{"formula": "c-CH2CH2CH2CH2CH2CH2 on RuAl(110) with mixed Al/Ru termination", "xc": "rev-vdW-DF2", "remark": "this method missed its lab check", "adsorption energy (negative if bound) [eV]": -0.75, "formation energy (against CH4(g) and H2(g)) [eV]": 3.06}
{"formula": "SiF4 on GaN(0001), top Ga atoms three-quarters OH-terminated and one-quarter H2O-terminated", "case": "coverage 0.95 per nm², intact", "xc": "HSE06-D3//r2SCAN+rVV10", "remark": "not checked against measurements; the slab has an unscreened polarization field; the surface is metastable, as it has a lower form; a bond of the surface opens", "adsorption energy (negative if bound) [eV]": -1.06}
{"formula": "Ta(NMe2)5 adsorbed on bare β-Si3N4(0001)", "case": "coverage 0.67 per nm², intact", "xc": "rev-vdW-DF2//r2SCAN+rVV10", "remark": "not checked against measurements; the surface is metastable, as it has a lower form; at best metastable, as a reacted form is lower in r2SCAN+rVV10", "adsorption energy (negative if bound) [eV]": -3.53}
{"formula": "Mo(321) precovered with 13.2 O per nm², with adsorbed Mo(N(CH3)2)4", "case": "1.67 nm² cell", "xc": "RPBE//rev-vdW-DF2", "remark": "the same calculation in rev-vdW-DF2 missed its lab check on clean surfaces; the layer has a lower arrangement that the search missed", "adsorption energy (negative if bound) [eV]": -0.29}
{"formula": "MgCp2 adsorbed on bare wurtzite ZnO(10-10)", "case": "coverage 0.75 per nm², intact", "xc": "r2SCAN+rVV10", "remark": "not checked against measurements; partly dissociated, with a bond stretched by over 18%", "adsorption energy (negative if bound) [eV]": -3.25}
{"formula": "AlCl3 on N(CH3)2-covered, Al-terminated Al3Ta(110) (N(CH3)2 coverage 3.6 nm⁻²)", "case": "1.4 nm² cell", "xc": "rev-vdW-DF2", "remark": "this method missed its lab check on clean surfaces", "adsorption energy (negative if bound) [eV]": -1.78, "change in adsorption energy from the clean surface (positive if weaker) [eV]": 0.54}
{"formula": "Pt(MeCp)Me3 adsorbed on chlorinated rutile TiO2(110), with 2.6 terminal Cl and 2.6 bridging Cl per nm²", "case": "coverage 0.87 per nm², intact", "xc": "rev-vdW-DF2//r2SCAN+rVV10", "remark": "not checked against measurements; depends on the slab's thickness", "adsorption energy (negative if bound) [eV]": -0.85}
{"formula": "Ir(acac)(CO)2 on the Al-precovered Ir(211) slab, 4.4 Al nm⁻²", "case": "1.82 nm² cell, acac: acetylacetonate", "xc": "r2SCAN+rVV10//rev-vdW-DF2", "remark": "the same calculation in rev-vdW-DF2 missed its lab check on clean surfaces; an adsorbed state may be short-lived", "adsorption energy (negative if bound) [eV]": -4.59, "change in adsorption energy from the clean surface (positive if weaker) [eV]": 0.51}
{"formula": "MoF6 adsorbed on aminated monoclinic HfO2(001), with 3.8 bridging NH2 and 3.8 bridging OH per nm²", "case": "coverage 0.95 per nm², intact", "xc": "HSE06-D3//r2SCAN+rVV10", "remark": "not checked against measurements; the surface is metastable, as it has a lower form; at best metastable, as a reacted form is lower in r2SCAN+rVV10", "adsorption energy (negative if bound) [eV]": -1.27}
{"formula": "AlCl3 on Al/Rh-terminated RhAl(110) with 5.9 preadsorbed Cl atoms/nm²", "case": "1.01 nm² cell", "xc": "rev-vdW-DF2", "remark": "this method missed its lab check on clean surfaces; an adsorbed state may be short-lived", "adsorption energy (negative if bound) [eV]": -1.07}
{"formula": "Al(Me-amd)Cl2 adsorbed on Al/Cu-terminated θ-CuAl2(101)", "case": "Me-amd: N,N'-dimethylacetamidinate", "xc": "RPBE//rev-vdW-DF2", "remark": "the same calculation in rev-vdW-DF2 missed its lab check; some starts fell apart, so it may be short-lived", "adsorption energy (negative if bound) [eV]": -0.08, "formation energy (against Al(s), CH4(g), NH3(g), HCl(g) and H2(g)) [eV]": 1.93}
{"formula": "SiH2Cl2 adsorbed on Co/Si-terminated CoSi(100) precovered with 1.9 (Cp) per nm²", "case": "1.56 nm² cell", "xc": "r2SCAN+rVV10//rev-vdW-DF2", "remark": "the same calculation in rev-vdW-DF2 missed its lab check on clean surfaces; the slab's lower magnetic state isn't used", "adsorption energy (negative if bound) [eV]": -2.08}
{"formula": "hexafluoroacetylacetone (enol) adsorbed on hydroxylated bixbyite In2O3(111), with 3.4 bridging OH per nm²", "case": "coverage 0.56 per nm², intact", "xc": "RPBE-D3//r2SCAN+rVV10", "remark": "not checked against measurements; at best metastable, as a reacted form is lower in r2SCAN+rVV10", "adsorption energy (negative if bound) [eV]": -0.43}
{"formula": "SiH3N(CH3)2–NiSi(010) adsorption system (nickel/silicon surface termination, Miller indices in the b < a < c setting)", "xc": "RPBE//rev-vdW-DF2", "remark": "the same calculation in rev-vdW-DF2 missed its lab check; some starts fell apart, so it may be short-lived", "adsorption energy (negative if bound) [eV]": -0.40, "formation energy (against CH4(g), NH3(g), SiH4(g) and H2(g)) [eV]": 1.73}
{"formula": "ClF3 adsorbed on fluorinated bixbyite Y2O3(111) with 3.1 bridging F per nm²", "case": "coverage 0.52 per nm², intact", "xc": "rev-vdW-DF2//r2SCAN+rVV10", "remark": "not checked against measurements; at best metastable, as a reacted form is lower in r2SCAN+rVV10", "adsorption energy (negative if bound) [eV]": -2.06}
{"formula": "(CH3)2NNH2 adsorbed on Ru(0001) precovered with 1.3 cod per nm²", "case": "1.59 nm² cell, cod: 1,5-cyclooctadiene", "xc": "RPBE//rev-vdW-DF2", "remark": "the same calculation in rev-vdW-DF2 missed its lab check on clean surfaces", "adsorption energy (negative if bound) [eV]": -0.05}